| formula | space group | case | theory | density of states within about 0.4 eV of the Fermi level [states/eV per atom] |
|---|---|---|---|---|
| Ge2SiC | Pmn21 | neutral C vacancy, 32-atom cell | DFT-LDA | 0.293 |